{"formula": "PbSiN2", "sg": "I-42d", "case": "lattice fixed to that of CaSiN2", "xc": "DFT-PBEsol", "remark": "without LO-TO splitting", "top zone-centre optical mode [cm^-1]": 1057}
{"formula": "In2Al3P5", "sg": "I-4m2", "case": "at 3 GPa", "xc": "SCAN", "volume [Å^3/atom]": 22}
{"formula": "PbCdSn2Se4", "sg": "C2/m", "case": "+3% biaxial strain in the (010) plane", "xc": "DFT-r2SCAN", "lowest optical-branch frequency at the BZ center (negative for an imaginary mode) [cm^-1]": -34.92}
{"formula": "ZnAgCd2Sr", "sg": "Fmm2", "xc": "DFT-HSE06", "calculated electronic band gap [eV]": 0.0}
{"formula": "Al4InSbP4", "sg": "Cm", "xc": "DFT-r2SCAN", "orientationally averaged electronic relative permittivity εr,∞": 8.456, "long-wavelength index of refraction (isotropic average)": 2.908}
{"formula": "HfZr2TiO8", "sg": "Pm", "xc": "rev-vdW-DF2", "volume [Å^3/atom]": 20}
{"formula": "ordered Sn0.5Ge0.25Si0.25", "sg": "Pmm2", "case": "uniaxial strain ∥ [010]: -0.75%", "xc": "DFT-PBEsol", "volume [Å^3/atom]": 28}
{"formula": "InGaAl4N3P3", "sg": "Cm", "case": "-3% uniaxial strain along [100]", "xc": "DFT-r2SCAN", "strain energy [meV/atom]": 7.690, "uniaxial tensile stress (negative in compression) [GPa]": -5.131}
{"formula": "ordered BaS0.5Se0.5", "sg": "R-3m", "xc": "DFT-PBEsol", "calculated direct gap Eg,dir [eV]": 2.048}
{"formula": "NiIr2", "sg": "P-3m1", "xc": "DFT (LDA)", "remark": "without LO-TO splitting", "top zone-centre optical mode [cm^-1]": 281}
{"formula": "monoclinic gallium sesquioxide", "case": "(010) in-plane biaxial strain of +1.5%", "xc": "DFT-r2SCAN", "orientation-averaged phonon thermal conductivity at 300 K [W/m-K]": 16.66, "Tr(κL)/3 at 300 K with zero isotopic mass variance [W/m-K]": 16.82, "measured": "unstrained Ga2O3 (β, C2/m): thermal conductivity = 21 W/(m K)"}
{"formula": "CsKMg2SbAs", "sg": "Imm2", "xc": "DFT-PBEsol", "polycrystalline longitudinal sound velocity [km s⁻¹]": 3.161, "isotropic aggregate VS [km s⁻¹]": 1.867, "elastic Debye temperature θD [K]": 194.9}